formula	symmetry	functional	remark	result
Pb1 Pt1 Se1 Te1	Amm2	TM	-	density of states within about 0.4 eV of the Fermi level 0.538 states/eV per atom
Ag2 Cu1 In1	Imm2	r2SCAN	-	lattice constant a 4.031 Å; lattice constant b 4.186 Å; lattice constant c 8.008 Å; density 9.686 g/cm³; mean distance to the nearest neighbour 2.830 Å
Bi1 Cd1 P1	I212121	LAK	doubtful: it includes the strain energy of another functional's geometry	energy of formation 0.04 eV/atom
Al1 K1 S1 Se1	C2	PBEsol	-	elastic Debye temperature 160.9 K